rock-salt magnesia, Cr substitutional on Mg (Cr_Mg), charge +2, spin 1, about C2h symmetry, nucleus: Mg with 6 O at 2.06 to 2.14 Å, 3.01 Å from the atom with the most spin, mean of 8 alike by hybrid DFT (HSE06) (remark: the isotropic part lacks core polarization) → principal value of A(²⁵Mg) with the lowest magnitude -0.57 MHz, principal value of A(²⁵Mg) with the second-largest magnitude -0.58 MHz, ²⁵Mg principal hyperfine coupling constant of largest magnitude -1.19 MHz